Calculated properties

| crystal | case | theory | remark | tensile surface stress along the 9.17 Å in-plane lattice vector (compression negative) [N/m] | surface stress τ transverse to the 9.17 Å unit-cell edge (τ > 0 tensile) [N/m] | abs. shear surface stress (along the 9.17 Å cell axis) [N/m] |
|---|---|---|---|---|---|---|
| a free-standing (101) film of 6 cation layers cut from rutile (P42/mnm) TiO2 | 2×1 cell, with 1 × (O replaced by 2 Cl) on each face per 50 Å² cell | r2SCAN+rVV10 | not checked against measurements | -0.11 | 0.18 | 0.02 |